When the 99Ru Mössbauer spectrum of TiW2Ru5B2 [P4/mbm] is calculated with DFT (r2SCAN), the average Mössbauer isomer shift (IS) referenced to ruthenium metal is -0.11 mm/s.